Calculated properties

Within LDA, C18H10Cl2P2 [P21/c] (remark: doubtful: it includes the strain energy of another functional's geometry) is found to have a ΔEf of 0.12 eV per atom.
Ge2SnSiO8 [Pmmm, orthorhombic] (+2% [001] uniaxial strain) was studied in r²SCAN, where its lattice parameter along the a axis equals 2.900 Å, its lattice parameter b equals 6.264 Å, its cell parameter along the c axis equals 6.488 Å, its crystal density equals 5.919 g/cm3, its mean nearest-neighbour (NN) spacing equals 1.860 Å and its shortest O–neighbor distance in the first coordination shell equals 1.758 Å.